Calculated properties

Task: estimate the r2SCAN-D4/SMD//B3LYP-D4 with 12 explicit outer waters result for the aqueous equilibrium [AlCl(H2O)5]²⁺ + Cl⁻ ⇌ [AlCl2(H2O)4]⁺ + H2O (remark: the same calculation in ωB97M-V/SMD missed its lab check; the method's mean absolute error on like measurements is 1.9 log units; a structure keeps a stray imaginary mode).
Answer: log K for binding at 25 °C -6.5

Task: estimate the HSE06 on r2SCAN geometries result for a metal with a share of the trapped electrons at interstitial H (charge -1; with two electrons trapped on metals) in amorphous 1:2:1 indium-gallium-zinc oxide (remark: such values missed their lab check; a learned potential made the glass; some sites may ionize in a larger cell; some sites include a lasting rearrangement of the glass; most sites are probably less stable than at charge +1).
Answer: site-averaged magnitude of the ⁶⁷Zn NMR quadrupolar coupling C_Q (4 such Zn sites) 23.6 MHz, lower end of the range of ⁶⁷Zn C_Q magnitudes across 4 sites occupied by zinc 14.6 MHz, maximum absolute nuclear quadrupole coupling constant C_Q of zinc-67 among 4 sites where that atom is zinc 28.6 MHz and variability (1 SD) in the magnitude of the ⁶⁷Zn QCC (C_Q) across 4 Zn-occupied sites 6.2 MHz

Q: What does r2SCAN+rVV10 give for the ZrN(100)-supported Au_5 cluster (bare support) (unreacted with the surface) (remark: this method missed its lab check; a larger cell may hold a lower, longer shape; the program warned about an electronic state)?
A: The energy of the heaped or upright form less the flat-lying form is 0.51 eV.

Task: estimate the rev-vdW-DF2//PBE0-D3(BJ) result for the gas-phase reaction CF3CHCHC(CF3)O → CF2CCHC(CF3)O + HF (remark: the same calculation in ωB97M-V missed its lab check on main-group barriers).
Answer: ΔH‡(298 K), single step 270.3 kJ mol⁻¹